Computed values

## titanium palladium nickel phosphide (Ti3PdNi3P4) [Pm]
r2SCAN meta-GGA results
theoretical density: 6.087 g cm⁻³
average distance from each atom to its closest neighbor: 2.309 angstrom
a-axis length: 6.090 angstrom
b-axis length: 3.596 angstrom
unit-cell parameter c: 6.852 angstrom
∠(a, c) of the conventional cell: 91.04 deg

## Zr3Co2In3 [P31m], neutral N interstitial, 24-atom cell
r²SCAN+rVV10+SOC results
density of states within about 0.4 eV of the Fermi energy: 0.530 states/eV per atom

## intermetallic RhNiCuZn [F-43m], (110) facet, 8.2-Å-thick slab
HSE06 hybrid DFT results
density of states within about 0.2 eV of the Fermi energy: 0.210 states/eV per atom
spin polarization near the Fermi level: -14.67 %
largest local spin magnetic moment μ_spin: 1.049 Bohr magnetons

## SrGa2Si2 [P-3m1], (11-20) surface, 8.4 Å film
HSE06 hybrid DFT results
remark: doubtful: it includes the strain energy of another functional's geometry
specific surface energy: 0.67 J/m^2